- Fe4 Nb1 Rh1 [#216], molybdenum atom occupying a niobium lattice site (Mo_{Nb}), 1 in every 4 substituted: r2SCAN (remark: doubtful) substitution energy 0.94 eV
- Ag1 Bi2 F1 O3 [#11], (010)-oriented surface, thickness t = 5.3 Å: SevenNet-l3i5+D3(BJ) (machine-learned potential) surface energy 0.67 J/m²